r2SCAN+rVV10 run on HgSb₂ (P3̄m1), (011̄1) slab (remark: perhaps lowered by a distortion) finished: surface energy = 0.4 J/m²
r²SCAN run on L21 Ni₂MnGe finished: bandwidth of hyperbolic dispersion = 0.00 eV, C*ab = 10, CIE 1976 lightness (L*) = 73.4, colour coordinate a* = -5, b* = 9, smallest principal plasma frequency ħω_p = 6.13 eV
r²SCAN run on Mg₃MnS₄ (P4̄3m) finished: magnetic moment per atom = 0.0 Bohr magnetons per atom
HSE06 run on BaP8 (P-1) finished: calculated smallest direct band-gap energy Eg,dir = 1.80 eV
r2SCAN+rVV10 run on CuIn₃As₂Se₂ (P4̄m2) finished: magnetic moment per atom = 0.0 Bohr magnetons per atom
r²SCAN run on Li₂Er₂B₂TeO₁₀ (P2₁/c), (011) slab finished: surface energy = 1.0 J/m²
HSE06 run on NdSiS₃ (P2₁/c) (remark: 4f levels left out) finished: calculated band-gap energy = 3.0 eV
HSE06 run on BaSrY4O8 (Pmc21) finished: low-frequency dielectric constant = 19